DFT results

HSE03 run on CsRbSnI6 (F-43m), Al substituting for Sn, 1 in 4 finished: theoretical widest gap near the Fermi level = 1.477 eV, theoretical gap between filled and empty levels = 0.000 eV, net spin moment of the cell = 1.022 μB, largest spin moment on one atom = 0.081 μB